Calculated properties

InGaZnO₄ in the amorphous state, In atom (bonded to 4 O; 3.32 Å from the defect) at an O vacancy (charge 0; the missing O was bonded to 2 Ga and 1 Zn; nearest metals Ga at 1.6 Å, Zn at 1.6 Å, Ga at 1.7 Å, Zn at 3.1 Å and In at 3.3 Å) / LAK on r²SCAN geometries (remark: such values missed their lab check, which had only other elements; a learned potential made the glass) / C_Q(¹¹⁵In): 171 MHz